Simulation summary

Calculations on the B_{Si}-V_{O} complex in alpha-quartz silicon dioxide [No. 154] (charge +1, C1 symmetry, local vibrational mode: the highest of 4, mainly a stretch of O-B) with HSE06 at r2SCAN's lattice (remark: its lab check passed, but had no case like this) yield a harmonic wavenumber of 1408 cm^-1.

With PBEsol, we obtain for the band of the Ge-H stretch of GeH bonded to Ge and Si (one mode per cell) at the reacting site after the step GeH3* → GeH* + H2(g) (at the two atoms of one dimer (Ge-GeH3 and Ge-H)) on (2×1) Si(001) with H termination everywhere else (simulation cell of 2.4 nm²) (remark: the product may have lower forms) a harmonic wavenumber of 1690 cm^-1.